Simulation summary

With PBE, we obtain for Al2GaBN4 (P3m1) a formation enthalpy of -0.87 eV/atom. Calculations on Fe2Pt3Ni3 (P4mm) with PET-OMat-S (machine-learned potential) yield a formation enthalpy of -0.15 eV/atom. With PET-OMAD-S (machine-learned potential), we obtain for BiHgS2 (P3m1) a formation enthalpy of -0.02 eV/atom. With r2SCAN+rVV10, we obtain for PbSiAs2 (R3m) (remark: doubtful: it includes the strain energy of another functional's geometry) a formation enthalpy of 0.06 eV/atom. Calculations on NbFeSn2O6 (P4/mmm) with PBEsol yield a formation enthalpy of -1.71 eV/atom. With PBEsol, we obtain for WVC2 (Pmm2) (remark: doubtful: it includes the strain energy of another functional's geometry) a formation enthalpy of -0.16 eV/atom. With LDA, we obtain for Cd4SbB3O10 (Cm) (remark: doubtful: it includes the strain energy of another functional's geometry) a formation enthalpy of -1.80 eV/atom. Calculations on NaSr2O6Br (Fm-3m) with MACE-MPA-0 (machine-learned potential) yield a formation enthalpy of -1.54 eV/atom. With PBE+D3(BJ), we obtain for PtTiS4 (P2/m) a formation enthalpy of -0.85 eV/atom. With WC, we obtain for AlB2-type TiB2 a formation enthalpy of -1.10 eV/atom. In experiments on it, the formation enthalpy is -70 kcal/mol (298 K). Calculations on K2GeWF12 (Cmmm) with LDA yield a formation enthalpy of -2.89 eV/atom. Calculations on SnHfSr2O6 (P4/mmm) with SevenNet-0 (machine-learned potential) yield a formation enthalpy of -2.82 eV/atom. Calculations on TiZrN2 (P-6m2) with PET-OMAD-S (machine-learned potential) yield a formation enthalpy of -1.85 eV/atom. Calculations on NbPb2ScO6 (Amm2) with vdW-DF yield a formation enthalpy of -2.50 eV/atom. Calculations on MoWN2 (Pmm2) with PET-OMat-S (machine-learned potential) yield a formation enthalpy of -0.31 eV/atom. With LAK, we obtain for cubic ZrPbO3 (Pm-3m) a formation enthalpy of -2.81 eV/atom. With PET-OMAD-S (machine-learned potential), we obtain for VTi2CN2 (P3m1) a formation enthalpy of -1.45 eV/atom. With PBE, we obtain for Cu2LaSi (R-3m) a formation enthalpy of -0.37 eV/atom. Calculations on CdSbSnBr (Pmmn) with r2SCAN (remark: doubtful: it includes the strain energy of another functional's geometry) yield a formation enthalpy of -0.25 eV/atom. Calculations on PdPtTe4 (P2/m) with PET-MAD-S 1.6 (machine-learned potential) yield a formation enthalpy of -0.40 eV/atom. Calculations on Bi2La (Cmmm) with PBE+D3(BJ) yield a formation enthalpy of -0.76 eV/atom. Calculations on BeCaO4 (P21/c) with PBEsol yield a formation enthalpy of -1.60 eV/atom. With LAK, we obtain for GeSb2Te4 (I-4m2) (remark: doubtful: it includes the strain energy of another functional's geometry) a formation enthalpy of 0.11 eV/atom. As measured, GeSb2Te4 (layered tetradymite-like, R-3m) has a formation enthalpy of -79.14 kJ/mol (298 K, silver-saturated, extrapolated from 455-505 K, EMF of galvanic cells). Calculations on monoclinic WO3 (P21/c) with PBE (remark: doubtful: it includes the strain energy of another functional's geometry) yield a formation enthalpy of -2.16 eV/atom. Measurements on it find a formation enthalpy of -201.45 kcal/mol, or -2.1839 eV/atom (298 K, yellow form). With LDA, we obtain for K5AuPBi (P63mc) a formation enthalpy of -0.42 eV/atom. Calculations on Pd6GeSi2 (P-62m) with r2SCAN yield a formation enthalpy of -0.61 eV/atom. With LAK, we obtain for GeTiO4 (P21) (remark: doubtful: it includes the strain energy of another functional's geometry) a formation enthalpy of -2.49 eV/atom. With PBE, we obtain for SnZnPSb (I212121) a formation enthalpy of -0.08 eV/atom. Calculations on Al3PAs2 (Cc) with PBEsol yield a formation enthalpy of -0.48 eV/atom. With rSCAN, we obtain for NbGe2 (I4/mmm) (remark: doubtful: it includes the strain energy of another functional's geometry) a formation enthalpy of -0.25 eV/atom. Measurements on NbGe2 (P6222) find a formation enthalpy of -20.8 kcal/mol (298 K). Calculations on VHfN2 (P4/mmm) with PW91 (remark: doubtful: it includes the strain energy of another functional's geometry) yield a formation enthalpy of -1.54 eV/atom. Calculations on CuCoOS (Cm) with PBEsol yield a formation enthalpy of -0.39 eV/atom.